DFT results

Crystal & Space group & Functional & Result \\
\hline
B2AlN3 & P3m1 & HSE06 & computed band gap 4.43 eV \\
PbGe₃ & P3m1, trigonal & PET-MAD-S 1.6 (machine-learned potential) & shear modulus (Hill average) 25.81 GPa; Young's modulus (Hill average) 66.34 GPa; elastic constant C11 87.04 GPa; elastic constant C12 34.19 GPa; elastic constant C13 30.21 GPa; elastic constant C33 100.4 GPa \\